Calculated properties

- aqueous species MnF4(H2O)2²⁻, octahedral, S = 5/2: ωB97M-V/SMD//B3LYP-D4 with 12 explicit outer waters total intrinsic atomic orbital charge on the outer waters -0.51 e
- reaction SiH2Cl2* → SiHCl2* + H* on Si-terminated CoSi2(111) precovered with 6.3 CH2CHCH2 per nm², 1.12 nm² of surface per periodic cell: harmonic transition-state theory on optB88-vdW//rev-vdW-DF2 (remark: the same calculation in rev-vdW-DF2 missed its lab check on clean surfaces' barriers; the surface itself rearranges; the search may have missed a lower arrangement of the layer; the barrier may be too low, as DFT didn't follow the whole path; a lower path may have been missed) log10 of the forward rate constant in s⁻¹ (200 °C) -9.1, log10 of the forward rate constant in s⁻¹ (300 °C) -5.5, log10 of the forward rate constant in s⁻¹ (400 °C) -2.9, log10 of the reaction probability per collision from the gas (300 °C, if the layer doesn't block it) -16.6
- gas-phase reaction Al(EtCp)(CH3)2 → Al(EtCp) + C2H6: PBE0-D3(BJ) (remark: not checked against measurements) reaction enthalpy at 298 K 53.7 kJ/mol, reaction entropy at 298 K and 1 bar 122 J/(mol K)
- regular In-O bonding site near the all-amorphous interface of HfO2 on InGaZn4O7, 0.7 Å into the amorphous InGaZn4O7 from interface 2, total charge 0, reaction: among the atoms of In-O + HF, a step that breaks Ga-F, Zn-O, Zn-O, Zn-O, O-Hf, Hf-O, Hf-O and O-H and forms Zn-F, Zn-O, Zn-O, O-Hf, O-Hf, Hf-O, Hf-O and O-H: HSE06 (remark: one path at one site in one model; an end point may not be fully relaxed; may include a change elsewhere in the stack; not checked against measurements) reaction energy (final less initial state) 0.15 eV
- Al–Y co-doped polar o-phase ZrO2 (Pca2_1) with Al on 6.25% and Y on 6.25% of cation sites, compensated by vacancies on 3.12% of O sites, zero stress, single Zr28Al2Y2O62 SQS, single domain, axis 1 ∥ long axis, axis 3 ∥ P (fluorite reference): LDA (remark: not checked against measurements; a more distorted form of the stress-free polar phase is lower) elastic constant C11 326 GPa, elastic constant C22 369 GPa, elastic constant C33 340 GPa, elastic constant C23 128 GPa, elastic constant C13 116 GPa, elastic constant C12 148 GPa
- In-Zn-O in the amorphous phase (In:Zn at. ratio 1:5), H on metal at an O vacancy holding one H (charge -1; with two electrons trapped on metals): HSE06 on r2SCAN geometries (remark: such values missed their lab check, which had only other elements; a learned potential made the glass; most sites may ionize in a larger cell; most sites are probably less stable than at charge +1) size of the quadrupole coupling C_Q of ²H (mean over 5 sites) 0.058 MHz, size of the quadrupole coupling C_Q of ²H (lowest of 5 sites) 0.038 MHz, size of the quadrupole coupling C_Q of ²H (highest of 5 sites) 0.071 MHz, scatter (1σ) of the size of the quadrupole coupling C_Q of ²H (over 5 sites) 0.013 MHz
- amorphous In-Ga-Zn oxide (In:Ga:Zn = 2:1:2), In atom (bonded to 5 O; 2.62 Å from the defect) at an O vacancy holding two H (charge +2; as one H on metal and a hydroxyl; the missing O was bonded to 1 In, 1 Ga and 2 Zn; nearest metals Zn at 1.8 Å, Zn at 2.0 Å, Ga at 2.2 Å, In at 2.9 Å and Zn at 3.3 Å): r2SCAN (remark: such values missed their lab check, which had only other elements; a learned potential made the glass; the sign means little, as η is near 1) quadrupole coupling C_Q of ¹¹⁵In 186 MHz, field-gradient asymmetry η 0.99
- InGaZnO4 in the amorphous phase, O atom (neighbours Ga at 1.95 Å (which has 4 O), In at 2.12 Å (4 O), In at 2.18 Å (5 O), In at 2.41 Å (4 O); 2.93 Å from the defect) at an O vacancy (charge +1; the missing O was bonded to 2 In and 1 Ga; nearest metals In at 2.1 Å, In at 2.2 Å, Ga at 3.0 Å, In at 3.2 Å and Ga at 3.5 Å): LAK on r2SCAN geometries (remark: not checked against measurements; a learned potential made the glass; it may ionize in a larger cell; this form is never the stable one in HSE06) isotropic ¹⁷O hyperfine coupling -142 MHz, principal ¹⁷O hyperfine value (smallest in size) -128 MHz, principal ¹⁷O hyperfine value (middle in size) -129 MHz, principal ¹⁷O hyperfine value (largest in size) -168 MHz
- clean (111) surface of rhodium, surface Rh atom (bonded to 9 Rh, and to S of the adsorbate; level with the adsorbate-free surface's top heavy atom) beside reacted SF6 (split into F3S (on Rh) and 3 × F (on Rh)), surface coverage 1.01 nm⁻²: r2SCAN ΔSCF on r2SCAN+rVV10 geometries (remark: its lab check passed, but had no case like this; other products may be lower) core-level Rh 3d5/2 binding energy (from the Fermi level, calibrated to one measured line) 306.71 eV, core-level Rh 3d5/2 binding-energy shift (relative to the substrate's own line) -0.51 eV, initial-state part of the Rh 3d5/2 shift (relative to the substrate's own line) -0.59 eV, final-state (screening) part of the Rh 3d5/2 shift (relative to the substrate's own line) 0.08 eV
- Rh_ad on Al/Rh-terminated RhAl(211) (CsCl prototype), unreconstructed surface: r2SCAN (remark: not checked against measurements; a lower path may exist; uses lower magnetic states in which it wasn't relaxed; this ideal face wouldn't be stable in equilibrium) Vineyard attempt frequency (across [01-1]) 79 THz, magnitude of the saddle's imaginary frequency (across [01-1]) 1.8 THz
- rock salt ZnO with Sr on 16.7% of the cation sites, stress-free, one quasi-random Zn40Sr8O48 cell: r2SCAN+rVV10 volume per cation site 22.27 Å³
- amorphous Si44N62H26 (a model of SiN:H at 20 at.% H concentration), reaction Si-H + H2S → Si-SH + H2 of one molecule with one Si-H bond, one representative 1.48 Å bond, attacked Si coordinated by 2 H and 2 N, leaving H by 1 Si: r2SCAN+rVV10 (remark: not checked against measurements; the glass is a bond-switching model; other bonds change too) energy of the molecule beside the bond before it reacts (relative to the free gas and the empty glass) 0.94 eV
- (110) face of bare tungsten, ordered monolayer of the carboxylic acid C11H5F17O2 (R-COOH → RCOO* + ½ H2, R = 1H,1H,2H,2H-perfluorodecyl), grafting density 3.54 molecules/nm², 1 per simulation cell: BEEF-vdW on rev-vdW-DF2 geometries (remark: not checked against measurements; a carboxylate has bent over, and binds through its carbon too) reaction energy per molecule (from the uncoated surface and the gas, negative if favourable) -2.53 eV
- V_N near the interface of SiO2 and Si3N4, with SiO2 on top, 3-coordinated site (all Si) in amorphous Si3N4, 0.3 Å away from interface 2: r2SCAN (remark: one site in one model; shallow levels aren't counted) stable charge with the Fermi level at the VBM of amorphous Si3N4 1 e, stable charge with the Fermi level at the CBM of amorphous Si3N4 -1 e
- α-SnO in P4/nmm, La on Sn's site, with the pure elements as reservoirs: rev-vdW-DF2 with HSE06 band edges (remark: an unsure finite-size correction; not checked against measurements) formation energy with Fermi level in mid gap -3.28 eV, most stable charge with Fermi level in mid gap 1 e
- gaseous MoH2F, name: fluorodihydridomolybdenum: ωB97X-D3(BJ) harmonic wavenumber (mode 1 of 6 in ascending order) 307 cm-1, harmonic wavenumber (mode 2 of 6 in ascending order) 463 cm-1, harmonic wavenumber (mode 3 of 6 in ascending order) 615 cm-1, harmonic wavenumber (mode 4 of 6 in ascending order) 687 cm-1, harmonic wavenumber (mode 5 of 6 in ascending order) 1903 cm-1, harmonic wavenumber (mode 6 of 6 in ascending order) 1933 cm-1
- OH/4H-SiC(0001) (1 OH on every top-layer Si), Hf atom (in Cl3Hf; bonded to 3 Cl, and to 3 O of the surface) of the adsorbed product of the step O-H* + HfCl4 → O-HfCl3* + HCl, surface coverage 1.02 nm⁻²: PBEsol ΔSCF on r2SCAN+rVV10 geometries (remark: its lab check passed, but had no case like this; an idealized termination; its calibration, in a metal, may not carry over; the product may have lower forms; less sure for a transition metal in a compound) core-level Hf 4f7/2 binding energy (from the vacuum level of the adsorbate-free surface, calibrated to one measured line) 21.35 eV
- trigonal Ni2Al3 in P-3m1, randomly placed Ni vacancies, 6.0 defects per 100 lattice sites, i.e. 15% of the Ni sublattice, static lattice, directionally averaged: PBEsol + Kubo-Greenwood (remark: not checked against measurements) residual resistivity 32.5 μΩ cm, residual resistivity per defect concentration 5.4 μΩ cm per % of sites
- a-InGaZnO (In:Ga:Zn = 2:3:1), O atom (bonded to 1 In, 1 Ga and 1 Zn at 1.80 to 2.10 Å), quenched structure 1, no defects: HSE06 on r2SCAN geometries (remark: such values missed their lab check; a learned potential made the glass) quadrupole coupling C_Q of ¹⁷O 5.36 MHz
- rhombohedral BaCu2Ga in R-3m, r²SCAN geometry: r2SCAN + spin-orbit coupling ballistic conductance per area (across the (0001) plane) 0.188 ×10¹⁵ S/m², ballistic conductance per area (across the (10-10) plane) 0.628 ×10¹⁵ S/m², ballistic conductance per area (across the (11-20) plane) 0.609 ×10¹⁵ S/m², ballistic conductance per area (across the (10-11) plane) 0.618 ×10¹⁵ S/m²
- atomic O adsorbed on GaAs(100)-(2×2), ending in As dimers with one H each, coverage of 0.78 nm⁻²: RPBE-D3//r2SCAN+rVV10 (remark: not checked against measurements; at best metastable, as a reacted form is lower in r2SCAN+rVV10; a bond of the surface opens) adsorption energy (negative if bound) -4.73 eV, adsorption energy (against half a free O2 molecule) -1.83 eV
- Ir(111) slab with a p(2×2) array of O adatoms in threefold fcc positions (¼ monolayer), Ir atom (bonded to H and 9 C) of intact adsorbed (1,3-cyclohexadiene)(methylcyclopentadienyl)iridium, surface coverage 0.98 nm⁻²: r2SCAN on r2SCAN+rVV10 geometries Bader charge of Ir (ground state) 0.54 e, Bader charge of Ir (with the core hole, counting its charge) 0.42 e, adsorbate's gain of Bader electrons with the core hole (which overstates the charge transfer) 0.58
- gas-phase reaction Ti(N(CH3)2)4 + Si(NH2)4 → Ti(NHSi(NH2)3)(N(CH3)2)3 + HN(CH3)2, second reactant: a molecular model of an amino group; surface modeled: silicon nitride: transition-state theory with Eckart tunneling on ωB97M-V//ωB97X-D3(BJ) (remark: not checked against measurements; another of the model's groups binds in the highest saddle, which may lie too low) log10 of the rate constant in cm³ molecule⁻¹ s⁻¹ (100 °C, high-pressure limit) -22.3, log10 of the rate constant in cm³ molecule⁻¹ s⁻¹ (200 °C, high-pressure limit) -21.2, log10 of the rate constant in cm³ molecule⁻¹ s⁻¹ (300 °C, high-pressure limit) -20.4, log10 of the rate constant in cm³ molecule⁻¹ s⁻¹ (400 °C, high-pressure limit) -19.8
- H transfer from adsorbed cyclo[C(CH)CCHCHCH] to the Si-terminated PtSi(011) surface (indexed with b < a < c) to form adsorbed cyclo[C(CH)CCCHCH]: harmonic transition-state theory on rev-vdW-DF2 (remark: this method missed its lab check on barriers) log10 of the forward rate constant in s⁻¹ (200 °C) -7.6, log10 of the forward rate constant in s⁻¹ (300 °C) -4.1, log10 of the forward rate constant in s⁻¹ (400 °C) -1.6, log10 of the backward rate constant in s⁻¹ (300 °C, per site at unit coverages) -0.2
- the gas-phase dissociative ionization e⁻ + W(vinyl)Cl5 → WCl5 + C2H3⁺ + 2 e⁻: r2SCAN-D4//ωB97X-D3(BJ) (remark: not checked against measurements) thermochemical threshold energy at 0 K 10.22 eV
- SiF3I* → SiF2I* + F* on the Si-terminated TaSi2(10-12) surface: r2SCAN+rVV10//rev-vdW-DF2 (remark: the same calculation in rev-vdW-DF2 missed its lab check; a lower path, on which other bonds change too, may exist) activation barrier from the adsorbed reactant 0.82 eV, energy of the transition state relative to the gas-phase reactant 0.45 eV
- hydroxylated α-cristobalite SiO2(101) with 4.9 single silanols per nm², reaction O-SiH3* + NH3 → O-SiH2(NH2)* + H2 (co-reactant's ligand exchange; following O-H* + SiH3(NiPr2) → O-SiH3* + HNiPr2; the grafted Si is bonded to one O of the surface), cell cross-section 1.63 nm² parallel to the surface: r2SCAN+rVV10 Si-N distance at the transition state (a bond that the reaction forms) 1.86 Å, H-O distance at the transition state (a bond that the reaction forms) 1.63 Å, H-H distance at the transition state (a bond that the reaction forms) 0.99 Å, N-H distance at the transition state (a bond that the reaction breaks) 1.06 Å, O-H distance at the transition state (a bond that the reaction breaks) 1.23 Å, Si-H distance at the transition state (a bond that the reaction breaks) 1.96 Å
- Ti-substituted Hf0.5Zr0.5O2 with the tetragonal P42/nmc structure and an Ti cation fraction of 6.25%, in-plane cell vectors of the polar phase's (111) plane scaled by +3% biaxial strain, own orientation of lowest energy, one special quasi-random Hf15Zr15Ti2O64 cell: r2SCAN (remark: not checked against measurements; the tetragonal cell is distorted, and is tetragonal only on average) mean optical permittivity 4.86
- the reaction N2* → 2 N* on Mo(110) precovered with 7.1 NH per nm², 1.12 nm² cell: harmonic transition-state theory on rev-vdW-DF2 (remark: this method missed its lab check on clean surfaces' barriers; the layer has a lower arrangement that the search missed; the layer rearranges into a higher form than its reference, and a lower one may exist; the search may have missed a lower arrangement of the layer) log10 of the forward rate constant in s⁻¹ (200 °C) 6.3, log10 of the forward rate constant in s⁻¹ (300 °C) 7.5, log10 of the forward rate constant in s⁻¹ (400 °C) 8.3, log10 of the backward rate constant in s⁻¹ (300 °C, per site at unit coverages) -11.5
- 180° ferroelectric domain wall parallel to (010) in the polar orthorhombic (Pca2_1) phase of Hf0.821Ti0.179O2, tetragonal distortion of opposite sign in the two domains, polar layers at the same height, Pbca locally, 1 random configuration, cell size 168 sites: r2SCAN+rVV10 (remark: not checked against measurements) wall energy -13 mJ/m², mean barrier for the wall to move one step, held flat (with oxygen crossing the cation plane) 223 mJ/m²
- Al(C2H5)2Cl on Al-terminated θ-CuAl2(001): rev-vdW-DF2 (remark: this method missed its lab check on binding energies) harmonic free energy of adsorption at 10 Pa (200 °C) -0.16 eV, harmonic free energy of adsorption at 10 Pa (300 °C) 0.11 eV, harmonic free energy of adsorption at 10 Pa (400 °C) 0.37 eV
- Al_Ni substitution at the Σ3 (112)[1-10] STGB in CsCl-type NiAl, 2.49 solutes per nm² of boundary: r2SCAN shortest Al-Ni distance 2.37 Å, shortest Al-Al distance 2.56 Å, expansion normal to the boundary, relative to the clean one 0.09 Å